Computed values

Compound & System & Method & Remark & Result \\
\hline
Cu-site Zr at the Al-terminated θ-CuAl2(001)–BLG coincidence interface & one solute per 1.08 nm² of interface, 3:20 surface-cell match, rotation angle 15°, graphene under 3.5% and -0.4% in-plane strain & r²SCAN+rVV10 & the same calculation in r2SCAN missed its lab check; an idealized interface, with no sites tried inside the graphene; a lower, rearranged form isn't counted & free-surface minus interface segregation energy per solute atom (Rice-Wang, negative = embrittling), with the solute on the CuAl2 fracture surface -0.16 eV; change in work of separation per unit area, solute on the CuAl2 fracture surface -0.02 J m⁻² \\
bare (110)-oriented tungsten surface & ordered monolayer of the carboxylic acid C9H18O2 (R-COOH → RCOO* + ½ H2, R = octyl), surface density 4.72 molecules per nm², 1 in each cell & optB88-vdW on rev-vdW-DF2 geometries & this kind of calculation missed its lab check; such changes were mostly too negative; noisy by about 0.05 eV; a carboxylate has bent over, and binds through its carbon too & work function shift ΔΦ on coating -1.09 eV \\